Calculated properties

compound & symmetry & case & method & remark & result \\
\hline
CdCu$_4$O$_5$ & #119 & - & DFT-HSE06 & - & computed band gap E$_g$ 0.00 eV \\
Sc$_2$Hf$_2$O$_7$ & #227 & - & DFT-r2SCAN & - & ΔE$_f$ -3.60 eV atom⁻¹ \\
GaAl2As3 & P3m1 & +2% biaxial strain in the (10-10) plane, other dimensions held & DFT-r2SCAN & - & total energy per atom referenced to zero strain 9.970 meV/atom; mean in-plane stress (negative in compression) 3.396 GPa \\
PdPbF$_6$ & #166 & - & DFT (LDA) & doubtful: it includes the strain energy of another functional's geometry & ΔE$_f$ -1.95 eV atom⁻¹ \\
SrZrPd$_2$ & #123 & - & rSCAN & doubtful & mean Fermi speed 4.270 10⁵ m/s \\
Ir$_5$Al$_4$Ge & #123 & uniaxial [110] strain of -2% & DFT-r2SCAN & - & DOS near E$_F$ (about ±0.2 eV) 0.271 states/eV per atom \\
WAu$_6$Sn & #123 & - & DFT-PBEsol & without LO-TO splitting & highest-frequency Γ mode without LO–TO splitting 145 1/cm \\
K$_2$TiH$_5$ & #123 & - & DFT-HSE06 & doubtful: it includes the strain energy of another functional's geometry & ΔE$_f$ -0.16 eV atom⁻¹ \\